Calculated properties

the HF2⁻-driven Si-O bond-breaking step of Si(CH3)2-O within the low-k organosilicate model ring Si(CH3)2O(SiH2O), in water (3 additional explicit H₂O, etchant at 1 mol L⁻¹, associative reaction path) was studied in r2SCAN-D4/SMD//B3LYP-D4 (remark: this method missed its lab check; no saddle was found, so a constrained structure stands in for it), where its Gibbs free energy of TS2 (Si–O bond cleavage) relative to the separated reactants at 25 °C equals 14.1 kJ mol⁻¹.

Within ωB97M-V/SMD//B3LYP-D4, aqueous-phase scission of the Si-N linkage of the cluster Si(NH2)2(OH)-N(SiH3)2 (model for Si3N4) by HO2⁻, keeping the anion's O-O bond unbroken (3 additional explicit H₂O, etchant at 1 mol L⁻¹, associative reaction path) (remark: this method missed its lab check; in ωB97M-V/SMD it lies below a neighboring minimum, so is no barrier from that side) is found to have a ΔG(separated reactants → TS2) at 25 °C (H transfer) of 49.1 kJ mol⁻¹.

Within ωB97M-V/C-PCM//B3LYP-D4, the aqueous cleavage of the Si-O bond of Si(OH)3-OAs(OH)2 (a cluster model of arsenic-doped oxide) by HF with HCl (with 3 extra water molecules treated explicitly, 1 mol L⁻¹ preassembled etchant, via an associative pathway) (remark: this method missed its lab check; in ωB97M-V/SMD it lies below a neighboring minimum, so is no barrier from that side) is found to have a ΔG(separated reactants → TS2) at 25 °C (H transfer) of 27.0 kJ mol⁻¹ and a free energy of the H-transfer transition state TS3 relative to the isolated reactants at 25 °C of 28.5 kJ mol⁻¹.

aqueous-phase Si–Cl bond breaking by F⁻ attack on a Si(SiH3)3–Cl cluster representing silicon after halogen etching (3 additional explicit H₂O, etchant at 1 mol L⁻¹, associative reaction path) was studied in DLPNO-CCSD(T)/CBS//B3LYP-D4 plus ωB97M-V/SMD solvation (remark: this method missed its lab check; no saddle was found, so a constrained structure stands in for it), where its Gibbs free energy of TS2 (Si–Cl bond cleavage) relative to the separated reactants at 25 °C equals -15.5 kJ mol⁻¹.

Within ωB97M-V/SMD//B3LYP-D4, the aqueous HO2⁻ etch step that breaks the Sn-O bond of the SnO2 model cluster Sn(OH)3-OSn(OH)3 but not the etchant's O-O bond (3 extra explicit H2O, [etchant] = 1 M, incoming ligand coordinates to the metal first) (remark: this method missed its lab check; in ωB97M-V/SMD it lies below a neighboring minimum, so is no barrier from that side; includes the metal's uptake of water; the metal may hold too few waters; forms with a further bridge, which can be much lower, were left out) is found to have a ΔG(separated reactants → TS2) at 25 °C (H transfer) of -150.2 kJ mol⁻¹.

Within LC-ωPBE-D3(BJ)/SMD//B3LYP-D4, the reaction Si(OH)3-Si(SiH3)3 + OH⁻ (Si-Si cleavage, aqueous, Si cluster model) (3 additional explicit H₂O, etchant at 1 mol L⁻¹, associative reaction path) (remark: this method missed its lab check; in ωB97M-V/SMD it lies below a neighboring minimum, so is no barrier from that side) is found to have a ΔG(TS2, Si–Si cleavage) vs. separated reactants at 25 °C of 20.8 kJ mol⁻¹.

Within PBE0-D3(BJ)/SMD//B3LYP-D4, the breaking of the Si-O bond in a cluster model of SiGe, SiH2(GeH3)-OH, by HF with H3O⁺ participation in the aqueous phase (with 3 extra water molecules treated explicitly, 1 mol L⁻¹ preassembled etchant, via an associative pathway) (remark: this method missed its lab check; no saddle was found, so a constrained structure stands in for it) is found to have a Gibbs free energy of TS2 (Si–O bond cleavage) relative to the separated reactants at 25 °C of 17.5 kJ mol⁻¹.

the reaction SiHF2-SiH3 + NH2O⁻ (Si-Si cleavage, aqueous, Si cluster model) (3 additional explicit H₂O, etchant at 1 mol L⁻¹, associative reaction path) was studied in PBE0-D3(BJ)/SMD//B3LYP-D4 (remark: this method missed its lab check; in ωB97M-V/SMD it lies below a neighboring minimum, so is no barrier from that side), where its Gibbs energy at 25 °C of the second transition state, where the silicon–oxygen bond forms, referenced to infinitely separated reactants equals -8.3 kJ mol⁻¹ and its free energy of the H-transfer transition state TS3 relative to the isolated reactants at 25 °C equals -12.1 kJ mol⁻¹.

Within ωB97M-V/SMD//B3LYP-D4, the aqueous cleavage of the Si-O bond of Si(OH)2F-OH by HF2⁻ with NH4⁺ (with 3 extra water molecules treated explicitly, 1 mol L⁻¹ preassembled etchant, via an associative pathway) (remark: this method missed its lab check; in ωB97M-V/SMD it lies below a neighboring minimum, so is no barrier from that side) is found to have a ΔG(separated reactants → TS2) at 25 °C (H transfer) of 17.4 kJ mol⁻¹.

Within ωB97M-V/C-PCM//B3LYP-D4, the aqueous cleavage of the W-O bond of WO2(OH)-OWO2OH (a cluster model of WO3) by H3PO4 (6 further explicit waters, etchant at 1 mol/L, a path on which the metal first binds the new group) (remark: this method missed its lab check; the vibrations don't confirm a saddle; includes the metal's uptake of water; the metal may hold too few waters; forms with a further bridge, which can be much lower, were left out) is found to have a Gibbs free energy of TS2 (W–O bond cleavage) relative to the separated reactants at 25 °C of -44.2 kJ mol⁻¹.

Within ωB97M-V/SMD//B3LYP-D4, the aqueous cleavage of the Si-O bond of Si(CH3)2-O in the ring Si(CH3)2O(SiH2O) (a cluster model of a low-k organosilicate) by HF with H3O⁺ (with 3 extra water molecules treated explicitly, 1 mol L⁻¹ preassembled etchant, via an associative pathway) (remark: this method missed its lab check; in ωB97M-V/SMD it lies below a neighboring minimum, so is no barrier from that side) is found to have a ΔG(separated reactants → TS2) at 25 °C (H transfer) of 30.9 kJ mol⁻¹.

Within r2SCAN-D4/SMD//B3LYP-D4, Si-Ge bond breaking by OH⁻(aq) in SiGe modeled as a Si(OH)3-Ge(SiH3)3 cluster (3 additional explicit H₂O, etchant at 1 mol L⁻¹, associative reaction path) (remark: this method missed its lab check; in ωB97M-V/SMD it lies below a neighboring minimum, so is no barrier from that side) is found to have a Gibbs free energy of TS2 (Si–Ge bond cleavage) relative to the separated reactants at 25 °C of -5.7 kJ mol⁻¹.

the aqueous oxidation of the Ge-Ge bond of GeH2(OH)-GeH3 (a cluster model of germanium) by H2O2 with HF (3 further explicit waters, etchant at 1 mol/L, its parts already together, multistep oxidation) was studied in ωB97M-V/SMD//B3LYP-D4 (remark: this method missed its lab check; probably too high, as this functional overestimates saddles with a long O-O bond), where its Gibbs energy of the second transition state relative to the separated reactants (Ge-F forms, Ge-O forms, Ge-Ge breaks, O-O breaks and H transfer, 25 °C) equals 124.2 kJ/mol.

the tin-oxo resist model compound Sn(OH)3-OSn(OH)2CH3 undergoing Sn–O cleavage by H3PO4 in aqueous medium (3 extra explicit H2O, [etchant] = 1 M, incoming ligand coordinates to the metal first) was studied in PBE0-D3(BJ)/SMD//B3LYP-D4 (remark: this method missed its lab check; no saddle was found, so a constrained structure stands in for it; includes the metal's uptake of water; the metal may hold too few waters; forms with a further bridge, which can be much lower, were left out), where its Gibbs free energy of TS2 (Sn–O bond cleavage) relative to the separated reactants at 25 °C equals -41.3 kJ mol⁻¹.

the H3PO4-facilitated splitting of the Si–N linkage of Si(NHSiH3)(NH2)2-NH2 (a molecular model of silicon nitride) by water in aqueous media (3 additional explicit H₂O, etchant at 1 mol L⁻¹, associative reaction path) was studied in LC-ωPBE-D3(BJ)/SMD//B3LYP-D4 (remark: this method missed its lab check), where its free energy of the second transition state (2 hydrogen transfers) with respect to the isolated reactants at 25 °C equals -24.4 kJ mol⁻¹ and its Gibbs energy of the third reaction intermediate (adduct) minus the summed Gibbs energies of the individual reactants at 25 °C equals -68.3 kJ mol⁻¹.